{"formula": "4H-SiC", "sg": "P63mc", "case": "As on Si's site next to B on C's site, 4H polytype, charge +1, spin 1/2, on the quasi-cubic site of C and the quasi-cubic site of Si, about C1 symmetry, nucleus: Si with 3 C at 1.88 to 1.89 Å and 1 B at 1.93 Å, 1.93 Å from the atom with the most spin", "xc": "HSE", "remark": "probably depends on the cell's size; the isotropic part lacks core polarization", "principal ²⁹Si hyperfine value (smallest in size) [MHz]": 18.3, "principal ²⁹Si hyperfine value (middle in size) [MHz]": 18.5, "principal ²⁹Si hyperfine value (largest in size) [MHz]": 19.4}
{"formula": "elemental silicon", "case": "selenium substitutional paired with a germanium substitutional, charge +1, spin 1/2, about C3v symmetry, nucleus: Si with 4 Si at 2.36 Å, 8.13 Å from the atom with the most spin, mean of 6 alike", "xc": "HSE", "remark": "probably depends on the cell's size; the isotropic part lacks core polarization", "principal ²⁹Si hyperfine value (smallest in size) [MHz]": -12.1, "principal ²⁹Si hyperfine value (middle in size) [MHz]": -12.1, "principal ²⁹Si hyperfine value (largest in size) [MHz]": -13.1}